We ran r2SCAN on Ca2Pt6ZnB (R-3m, #166) and found that its partial DOS of Ca 3d states at E_F per eV and Ca atom is 0.12, its partial DOS of Pt 5d states at E_F per eV and Pt atom is 0.27, its partial DOS of Zn 3d states at E_F per eV and Zn atom is 0.007 and its partial DOS of B 2p states at E_F per eV and B atom is 0.30.
When SrCoZn3 (Pm-3m, #221) is calculated with r2SCAN, the mean Bader charge on strontium atoms is 1.39 e, the mean Bader charge on cobalt atoms is -0.60 e and the mean Bader charge on zinc atoms is -0.26 e.
When YPdZnGe2 (I-4m2, #119) is calculated with r2SCAN, the EFG tensor eigenvalue V_zz for Zn is -1.14 ×10²¹ V/m², the EFG asymmetry parameter η at the Zn site is 0.00, the unsigned quadrupole coupling constant (QCC) of Zn is 3.35 MHz, the highest pure quadrupole resonance frequency of zinc is 1.00 MHz, the EFG tensor eigenvalue V_zz for Ge is 5.85 ×10²¹ V/m² and the EFG asymmetry parameter η at the Ge site is 0.31.
When LaAgSn2 (Cmcm, #63) is calculated with r2SCAN, the mean atomic volume is 26.9 Å³ per atom.